Crystal	Space group	Case	Method	Remark	Result
w-AlN:Gd with Gd at 33.3% of cation sites	-	(0001) film at -1% biaxial strain, one quasi-random Al32Gd16N48 cell, single domain	r2SCAN+rVV10	-	frozen-ion piezoelectric constant e33 -0.65 C/m2; e33, ionic part 2.23 C/m2; C33 at fixed internal atomic coordinates 367 GPa
atomic H adlayer on N/Ti-terminated TiN(100)	-	1.07 nm² cell	rev-vdW-DF2	not checked against measurements	adlayer formation energy per adsorbate at 0.9/nm², with gas-phase H2 as the reference state 0.25 eV; adlayer formation energy per adsorbate at 3.7/nm², with gas-phase H2 as the reference state 0.31 eV; adlayer formation energy per adsorbate at 5.6/nm², with gas-phase H2 as the reference state 0.33 eV; adlayer formation energy per adsorbate at 9.3/nm², with gas-phase H2 as the reference state 0.36 eV; adlayer formation energy per adsorbate at 11.2/nm², with gas-phase H2 as the reference state 0.39 eV
Si–N bond rupture upon H3PO4 attack on the silicon nitride model compound Si(NH2)2F-NHSiH3 in aqueous media	-	1 further explicit water, etchant at 1 mol/L, associative path	ωB97M-V/SMD//B3LYP-D4	this method missed its lab check	complexation free energy at 25 °C (reactant complex minus separated reactants) 5.1 kJ/mol; free energy of the Si–O bond-forming transition state TS1 relative to the isolated reactants at 25 °C 10.7 kJ/mol; G(first intermediate, adduct) − G(separated reactants) at 25 °C -41.5 kJ/mol; ΔG(TS2, 2 H transfers) vs. separated reactants at 25 °C -22.3 kJ/mol; G_rel of intermediate 2 (adduct, 25 °C, reference: reactants at infinite separation) -68.8 kJ/mol; G(TS3, Si-O forming) − G(separated reactants) at 25 °C -40.6 kJ/mol
amorphous InGaZnO4 with 6.9 OH per nm²	-	surface In atom (bonded to 4 O, and to C of the adsorbate; 1.4 Å below the adsorbate-free surface's top heavy atom) beside reacted CO (turned into CHO2 (with OH from the slab, on In and Zn)), coverage 0.86 per nm²	PBEsol ΔSCF on r2SCAN+rVV10 geometries	its lab check passed, but had no case like this; one small patch, and a learned potential made the glass; the surface is metastable, as it has a lower form; its calibration, in a metal, may not carry over; other products may be lower	In 3d5/2 binding energy (referenced to the vacuum level of the adsorbate-free surface, calibrated to one measured line) 449.46 eV
the gas-phase dissociation OsOF2 → OsF2 + O	-	-	PBE0-D3(BJ)//ωB97X-D3(BJ)	not checked against measurements	ΔE_diss(0 K) 5.39 eV
non-crystalline Al2O3 carrying 7.2 fluorine atoms per nm² of surface	-	C atom (bonded to 3 H and O) of intact adsorbed MeOH, coverage 0.90 per nm²	HSE06 ΔSCF on r2SCAN+rVV10 geometries	not checked against measurements; one small patch, and a learned potential made the glass; the surface is metastable, as it has a lower form	C 1s ΔBE vs. C bonded to 3 H and O in MeOH gas 1.21 eV
α-cristobalite SiO2(101) at a surface fluorine density of 4.9 nm⁻²	-	etch step (*O)SiF3 + *Si-F → *O-*Si + SiF4(g) (SiF4 leaving, with a neighbour's F; once the site has reacted with 2 HF), 1.63 nm² cell	rev-vdW-DF2//r2SCAN+rVV10	r2SCAN+rVV10 missed its lab check on desorption	reaction energy to the separated products 2.77 eV; E_des(product) 0.23 eV
pristine (110) surface of CsCl-type IrAl	-	101 Å² surface cell	r²SCAN	not checked against measurements	share of surface-reflected electrons that conserve k∥ 1; interband reflection fraction for electrons 0.01
the gas-phase reaction HfCpCl3 + Si(OCH3)(OSiH3)3 → Hf(CH3O)CpCl2 + SiCl(OSiH3)3	-	second reactant: a molecular model of a methoxy group; surface modeled: silica	r2SCAN-D4//ωB97X-D3(BJ)	not checked against measurements; another of the model's groups binds in the highest saddle, which may lie too low	ΔH‡ (298 K, singlet path, vs. separated reactants) 42.7 kJ/mol
the reaction CCC* → C2* + C* on Si-terminated CoSi2(111)	-	-	RPBE//rev-vdW-DF2	the surface itself rearranges	activation energy from the adsorbed reactant 0.92 eV
bare Ru(0001)	-	Cl atom (in C3H7Cl2Si; bonded to Si, and to Ru of the surface; one of 2 alike) of reacted Si(nPr)Cl3 (split into C3H7Cl2Si (on Ru) and Cl (on Ru)), coverage 0.99 per nm²	RPBE ΔSCF on r2SCAN+rVV10 geometries	its lab check passed, but had no case like this; other products may be lower	Cl 2p3/2 core-level binding energy relative to E_F (calibrated against one experimental peak) 199.14 eV
Si(100)-(2×1) with NH2-Si-Si-H dimers, all oriented the same way along the row	-	reaction N-H* + InMe3 → N-InMe2* + CH4 (first ligand exchange), 1.18 nm² cell	transition-state theory on ωB97M-V//r2SCAN+rVV10 with a CCSD(T) cluster correction	r2SCAN+rVV10 missed its lab check on barriers	log₁₀ of the first-order rate constant for reaction from the adsorbed state, in s⁻¹, at 100 °C -2.2; log₁₀ of the first-order rate constant for reaction from the adsorbed state, in s⁻¹, at 200 °C 1.0; log₁₀ of the first-order rate constant for reaction from the adsorbed state, in s⁻¹, at 300 °C 3.0; log₁₀ of the first-order rate constant for reaction from the adsorbed state, in s⁻¹, at 400 °C 4.5
aqueous conversion of [Mn(C4H4O6)(H2O)3] (octahedral, sextet, ligand bound by 1 alcohol OH and 2 carboxyl O, protonated at alcohol O and coordinated alcohol O) to [Mn(C4H4O6)(H2O)4] (octahedral, sextet, ligand bound by 2 carboxyl O, protonated at alcohol O ×2)	-	balanced by liquid water; ligand, in any protonation state: L-tartrate	PBE0-D3(BJ)/SMD//B3LYP-D4 with no outer waters	not checked against measurements	ΔG° at 25 °C 7.3 kJ/mol
YNiSn	Pnma	r2SCAN structure, axes b < a < c	HSE06	-	average Fermi velocity 5.66 ×10⁵ m/s
hydroxylated monoclinic HfO2(-111), with 2.3 terminal OH and 2.3 bridging OH per nm²	-	reacted HfCl4 (split into Cl3Hf (on Hf and O) and Cl (on Hf)), coverage 0.76 per nm²	r2SCAN on r2SCAN+rVV10 geometries	other products may be lower	ΔE_vac (adsorbate-covered minus adsorbate-free surface) 0.90 eV
bare Mo(110)	-	MoOCl4 adsorbed on a full inhibitor layer of pyridine (bound by pyridine → C5H4N* + ½ H2; 4.6 per nm²), 1.54 nm² cell	r2SCAN+rVV10	not checked against measurements; the adsorbed precursor is ionized, so this holds only at about one per cell	molecular ΔE_ads (negative for binding) -2.85 eV
solid Ga(Me)3	-	molecular crystal, space group C2/c, 8 formula units per primitive cell	rev-vdW-DF2	this method missed its lab check on differences between like compounds; probably too high, as the crystal has no thermal expansion or disorder; a very soft mode may overstate the entropy and pressure	molar entropy of sublimation at T = 298 K and p = 1 bar 171 J/(mol K)
amorphous GeO2	-	reaction Ge-O + H2 → Ge-H + H-O of one molecule with one Ge-O bond, at one 1.76 Å bond picked as typical, with the attacked Ge bonded to 4 O, and the leaving O to 2 Ge at an angle of 126° to the bond	r2SCAN+rVV10	a learned potential made the glass; reducing the cations instead may be far more favourable	ZPE correction to the TS energy (relative to the gas-phase molecule and the empty glass) 0.11 eV; zero-point vibrational energy correction to the reaction energy (isolated molecule and bare glass as reactants) 0.24 eV
gas-phase reaction HfCpCl3 + SiH(OSiH3)3 → HfHCl3 + Si(OSiH3)3(cyclo[CHCHCHCHCH])	-	second reactant: a molecular model of a hydride; surface modeled: silica	PBE0-D3(BJ)//ωB97X-D3(BJ)	not checked against measurements; the saddle lies below the separated products; another of the model's groups binds in the highest saddle, which may lie too low	ΔH‡ (298 K, singlet path, vs. separated reactants) 121.8 kJ/mol
P4mm PbTiO3(001) ferroelectric capacitor with SrO-terminated SrRuO3(001) top and bottom electrodes in short circuit	-	17 cation planes thick, ending in TiO2, cubic perovskite SrRuO3 strained to fit the film, abrupt single-domain model, with Zr in place of all the outermost cations at its top interface, polarized toward the top interface, planes counted from the interface that the polarization points away from	r2SCAN+rVV10	not checked against measurements	out-of-plane polar cation–anion displacement in cation layer 13 0.23 Å; out-of-plane polar cation–anion displacement in cation layer 14 0.28 Å; out-of-plane polar cation–anion displacement in cation layer 15 0.23 Å; out-of-plane polar cation–anion displacement in cation layer 16 0.27 Å; out-of-plane polar cation–anion displacement in cation layer 17 0.44 Å
hydrogenated amorphous silicon carbonitride (SiCN:H) with 39% H (modelled as Si36N22C28H54)	-	reaction Si-N + H2 → Si-H + H-N of one molecule with one Si-N bond, at one 1.75 Å bond picked for a low transition state, with the attacked Si bonded to 2 N and 2 C, and the leaving N to 1 H and 2 Si at angles of 108° and 115° to the bond	r2SCAN+rVV10	the glass is a bond-switching model	theoretical gamma-point energy gap of the simulation cell before exposure to the molecule 3.89 eV; theoretical E_g(Γ) of the cell in the reactant complex 3.90 eV
an adlayer of CH3CH(CH3)O on Si-terminated TiSi(210) (axes b < c < a)	-	0.97 nm² cell	RPBE//rev-vdW-DF2	not checked against measurements	ΔE_f per adsorbate at θ = 1.0 nm⁻² (ref. CH4(g), H2O(g), H2(g)) 1.83 eV; ΔE_f per adsorbate at θ = 2.1 nm⁻² (ref. CH4(g), H2O(g), H2(g)) 1.85 eV; ΔE_f per adsorbate at θ = 3.1 nm⁻² (ref. CH4(g), H2O(g), H2(g)) 1.94 eV; ΔE_f per adsorbate at θ = 4.1 nm⁻² (ref. CH4(g), H2O(g), H2(g)) 2.03 eV; ΔE_f per adsorbate at θ = 5.1 nm⁻² (ref. CH4(g), H2O(g), H2(g)) 2.61 eV
asymmetric 35.4° grain boundary (1 -4 1)/(-11 -4 5) (Σ27) in CsCl-type RhAl	-	-	r²SCAN	not checked against measurements	excess energy of the grain boundary per unit area 1.76 J m⁻²
MoOCl* → MoCl* + O* on the Si-terminated Mo3Si(110) surface	-	-	harmonic transition-state theory on rev-vdW-DF2	this method missed its lab check on barriers; no saddle was found on the path	log10 k_fwd (s⁻¹) at 200 °C 4.1; log10 k_fwd (s⁻¹) at 300 °C 5.8; log10 k_fwd (s⁻¹) at 400 °C 7.0; log10 of the reverse reaction rate per site in s⁻¹ at unit coverages and 300 °C 8.3
H adsorbed on W(110)	-	1.8 H atoms/nm², most stable site	rev-vdW-DF2	-	H vibrational frequency (lowest of three modes, frozen lattice) 718 1/cm; vibrational wavenumber of H in the frozen host (intermediate mode of three) 818 1/cm; highest of the three H normal-mode frequencies in a rigid host 1187 1/cm
HfZrO4	Pc	Cu on Hf's site, net spin 2 μB at charge -1 and 1 μB at charge -2	r²SCAN	such values missed their lab check	relaxation energy in charge state -1, from the equilibrium geometry of charge state -2 0.82 eV; Huang–Rhys factor for lattice relaxation after the charge-state change -2 → -1, evaluated in charge state -1 17; energy of the effective phonon mode at charge -1, 1D configuration coordinate for the -1/-2 transition 38 meV; relaxation energy in charge state -2, from the equilibrium geometry of charge state -1 0.89 eV; Huang–Rhys factor for lattice relaxation after the charge-state change -1 → -2, evaluated in charge state -2 22; energy of the effective phonon mode at charge -2, 1D configuration coordinate for the -1/-2 transition 33 meV
amorphous indium gallium zinc oxide with an atomic ratio of In:Ga:Zn = 1:1:2	-	O atom (bonded to 2 Ga and 1 Zn; 3.01 Å from the defect) at an O vacancy (charge 0; the missing O was bonded to 2 Ga and 1 Zn; nearest metals Ga at 1.5 Å, Ga at 1.8 Å, Ga at 3.2 Å, Zn at 3.3 Å and Zn at 3.4 Å)	r²SCAN	such values missed their lab check; a learned potential made the glass; includes a lasting rearrangement of the glass	¹⁷O NMR quadrupolar coupling parameter C_Q -4.17 MHz; asymmetry parameter of the nuclear quadrupole interaction 0.29
non-crystalline In-Zn oxide of metal composition In:Zn = 1:3	-	In atom (bonded to 6 O; to 5 O without the defect; 3.85 Å from the defect) at an O vacancy holding one H (charge +1; as H on metal; the missing O was bonded to 1 In and 3 Zn; nearest metals Zn at 1.9 Å, Zn at 2.0 Å, In at 2.3 Å, Zn at 2.4 Å and Zn at 3.1 Å)	r²SCAN	not checked against measurements; a learned potential made the glass; without the cell's charged background, about 0.2 eV higher per unit of positive charge; with the core hole its sign may differ	ΔE_B(In 1s, initial state) with respect to the pristine-film In average 0.19 eV; initial-state indium 1s core-electron binding energy minus that of the same atom without the defect -0.03 eV
w-AlN:Sb with Sb at 33.3% of cation sites	-	stress-free, one quasi-random Al32Sb16N48 cell, single domain	r²SCAN	the same calculation in r2SCAN+rVV10 missed its lab check; the gap is narrow, which makes responses unsure	piezoelectric strain coefficient d31 -0.1 pm/V; piezoelectric strain coefficient d15 -0.5 pm/V
gas-phase dissociation GeH2Me⁺ → GeHMe⁺ + H	-	-	ωB97M-V//ωB97X-D3(BJ)	not checked against measurements	0 K dissociation energy 3.42 eV
gas-phase dissociative attachment of an electron to [AlH3]2 (ionic fragment: AlH3⁻, neutral fragment: AlH3)	-	-	r2SCAN-D4//ωB97X-D3(BJ)	not checked against measurements	thermodynamic energy threshold E_thr at 0 K 1.02 eV
orthorhombic LuSi (lutetium monosilicide)	Cmcm	Lu self-interstitial (Lu_i), in an open site, not as a dumbbell, lowest such form found	PBEsol + dilute-defect thermodynamics with r2SCAN vibrations	not checked against measurements	base-10 logarithm of the equilibrium number of defects per lattice site at 400 °C in the stoichiometric compound -46.1; log10 of the equilibrium defect site fraction (per lattice site) at 400 °C, 0.2 at.% Lu excess -32.3; log10 of the equilibrium defect site fraction (per lattice site) at 400 °C, 0.2 at.% Si excess -53.4